Calculated properties

* tetragonal VCr7 (I4/mmm, #139), at 4 GPa: SevenNet-l3i5 (machine-learned potential) volume 11.6 Å³ per atom
* orthorhombic NaTi2O4 (Imm2, #44): PBEsol+SOC density of states within about 0.2 eV of the Fermi level 0.178 states/eV per atom